CdAg₂GeO₃Se (space group Cm) by r2SCAN -> average distance from the O site to its 4 nearest neighbors 2.201 angstrom
B7NAs6 (space group I-4m2), on the lattice of B7NP6 by r2SCAN -> nearest-neighbor distance averaged over all atoms 1.901 angstrom, average distance from the As site to its 4 nearest neighbors 1.947 angstrom
CoPtBr6 (space group C2/m), spins alternating (110) planes by rVV10 -> theoretical band gap 0.50 eV
InAl3AsSb3 (space group R3m) by PBE0 -> theoretical minimum direct energy gap 1.602 eV
Al₈Cu₂Ni₃Rh₃ (space group P4/mmm) by PET-OMat-S (machine-learned potential) -> K0 157 GPa
In₂O₃ (space group C2/m), at 10 GPa by SCAN+rVV10 -> mh* (harmonic average over directions) 1.190 mₑ
Zn₄IrMn (space group C2/m), under uniaxial strain of +1.5% in the [100] direction, other dimensions fixed by PBEsol+DMFT -> theoretical band gap 0.00 eV
ordered WS₀.₇₅Se₁.₂₅ (space group Pm), ε_biax = -1.6% in the (001) plane by r2SCAN+D3(BJ) -> a-axis lattice constant 5.536 angstrom, unit-cell parameter b 3.197 angstrom, unit cell dimension c 12.92 angstrom, D_calc 8.909 g/cm³, nearest-neighbor distance averaged over all atoms 2.448 angstrom, smallest first-neighbour distance of selenium 2.512 angstrom
AgCuAs₂N₄ (space group I-4) by MACE-MPA-0 (machine-learned potential) -> Voigt–Reuss–Hill shear modulus 31.64 GPa, Hill-averaged Young's modulus 86.62 GPa, elastic tensor component C11 156.6 GPa, elastic tensor component C12 110.2 GPa, elastic tensor component C13 88.25 GPa, elastic tensor component C33 124.0 GPa
Al₂Sr (space group P6/mmm) by PBEsol -> average DOS within approximately ±0.2 eV of the Fermi level 0.538 states/eV per atom, mean Fermi velocity ⟨vF⟩ 6.272 10⁵ m/s, Voigt–Reuss–Hill shear modulus 26.87 GPa, Hill-averaged Young's modulus 64.18 GPa, elastic tensor component C11 119.2 GPa, elastic tensor component C12 22.27 GPa
HgCd2SSe2 (space group Cm) by PBEsol -> V/N 27.2 Å3/atom
ThCuPO (space group P4/nmm) by BEEF-vdW -> reflectivity at 589 nm 44.93 %, refractive index at 589 nm 4.511, 589 nm extinction coefficient 1.548, refractive index at 193 nm 2.033, 193 nm extinction coefficient 2.114
AgHgF3 (space group Pm-3m) by PBEsol -> average DOS within approximately ±0.2 eV of the Fermi level 0.174 states/eV per atom
ordered V₃Al₀.₅Ga₀.₅ (space group P-4m2) by SevenNet-0 (machine-learned potential) -> formation energy -0.16 eV atom⁻¹
ZrTeHI (space group R3m) by rVV10 -> V/N 23.5 Å3/atom
Fe₂CsAs₂ (space group I4/mmm) by PET-OMat-S (machine-learned potential) -> V/N 22.4 Å3/atom
Nb₂TiPtS₈ (space group P3m1), at 3 GPa by r2SCAN+D3(BJ) -> average DOS within approximately ±0.4 eV of the Fermi level 0.356 states/eV per atom
In4AlP4Sb (space group Imm2), -3% biaxial strain in the (001) plane by r2SCAN -> first-shell Al bond distance (max.) 2.401 angstrom, εzz (z normal to the (001) plane) 3.186 %
CaH₂ (space group Fm-3m), ε_biax = -0.5% in the (001) plane by HSE06 -> D_calc 1.764 g/cm³, nearest-neighbor distance averaged over all atoms 2.343 angstrom, smallest first-neighbour distance of calcium 2.343 angstrom, first-shell Ca bond distance (max.) 2.343 angstrom, εzz (z normal to the (001) plane) 0.186 %; vs lab value: unstrained CaH2 (Pnma): density = 1.9 g/cm³ (298 K)
ZnNi₄Sc (space group F-43m), ε_biax = -0.75% in the (001) plane by PBEsol -> average DOS within approximately ±0.2 eV of the Fermi level 0.630 states/eV per atom, elastic strain energy 1.126 meV atom⁻¹, average in-plane stress (tensile positive) -1.995 GPa
In₄KRb₃As₄H₄ (space group R3m) by r2SCAN -> formation energy -0.45 eV atom⁻¹
MoNb₂O₈ (space group Cmm2) by WC -> formation energy -2.47 eV atom⁻¹
rutile TiO₂ (space group P4₂/mnm) by GFN1-xTB (tight binding) -> theoretical band gap 1.49 eV; vs lab value: band gap = 3.03 eV (rutile, bulk)
ScBaO₆I (space group P312) by r2SCAN -> CBM effective mass 0.67 mₑ